{"formula": "NbMoRu2", "sg": "#123", "case": "(100) plane strained biaxially by +1.5%", "xc": "PBE", "density of states within about 0.2 eV of the Fermi energy [states/eV per atom]": 1.138}
{"formula": "MnAs", "sg": "#194", "case": "P63/mmc before relaxation", "xc": "r²SCAN", "density of states within about 0.2 eV of the Fermi energy [states/eV per atom]": 0.388, "avg. Fermi velocity v_F [10⁵ m/s]": 5.614, "spin polarization around the Fermi energy [%]": 5.10, "largest on-site spin moment [μB]": 3.790, "expt.": "ordered moment 3.4 μB (NiAs type, for Mn)"}
{"formula": "CaIn", "sg": "#221", "case": "uniaxial strain ε = +1% along [111]", "xc": "r²SCAN", "density of states within about 0.2 eV of the Fermi energy [states/eV per atom]": 0.446, "avg. Fermi velocity v_F [10⁵ m/s]": 9.594, "E_strain [meV per atom]": 0.664, "uniaxial stress σ (positive in tension) [GPa]": 0.813}
{"formula": "YbTiWO6", "sg": "#99", "case": "using the YbSnWO6 cell parameters", "xc": "PBEsol", "remark": "4f levels left out", "density of states within about 0.2 eV of the Fermi energy [states/eV per atom]": 0.784}
{"formula": "HfWMo2N4", "sg": "#10", "xc": "PBE", "density of states within about 0.2 eV of the Fermi energy [states/eV per atom]": 0.447}
{"formula": "MoReSe4", "case": "sheet, -0.75% biaxial strain in its plane", "xc": "r²SCAN", "density of states within about 0.2 eV of the Fermi energy [states/eV per atom]": 0.386}
{"formula": "Cu2NF", "sg": "#115", "case": "uniaxial strain ε = +1.2% along [110]", "xc": "PBE", "density of states within about 0.2 eV of the Fermi energy [states/eV per atom]": 0.338, "avg. Fermi velocity v_F [10⁵ m/s]": 3.412, "E_strain [meV per atom]": 0.142, "uniaxial stress σ (positive in tension) [GPa]": 0.349}
{"formula": "ScAg2Mg", "sg": "#225", "case": "(110) plane strained biaxially by -1.2%", "xc": "PBEsol", "density of states within about 0.2 eV of the Fermi energy [states/eV per atom]": 0.655, "avg. Fermi velocity v_F [10⁵ m/s]": 5.238, "E_strain [meV per atom]": 2.787, "half-trace of the in-plane stress tensor (compression negative) [GPa]": -2.020}
{"formula": "CoAuIn4", "sg": "#166", "case": "(10-10) plane strained biaxially by -2.4%", "xc": "PBE", "density of states within about 0.2 eV of the Fermi energy [states/eV per atom]": 0.583, "E_strain [meV per atom]": 8.797, "half-trace of the in-plane stress tensor (compression negative) [GPa]": -2.628}
{"formula": "Ni4MnCu3", "sg": "#139", "case": "(001) plane strained biaxially by +1.5%", "xc": "PBEsol", "density of states within about 0.2 eV of the Fermi energy [states/eV per atom]": 0.961, "spin polarization around the Fermi energy [%]": -26.06, "largest on-site spin moment [μB]": 3.259}
{"formula": "D03 Fe3Ni", "case": "6 GPa", "xc": "PBEsol", "remark": "doubtful", "density of states within about 0.2 eV of the Fermi energy [states/eV per atom]": 1.245}
{"formula": "IrCo2Ga3", "sg": "#123", "case": "3 GPa", "xc": "PBEsol", "density of states within about 0.2 eV of the Fermi energy [states/eV per atom]": 0.424, "spin polarization around the Fermi energy [%]": 21.94, "largest on-site spin moment [μB]": 0.303}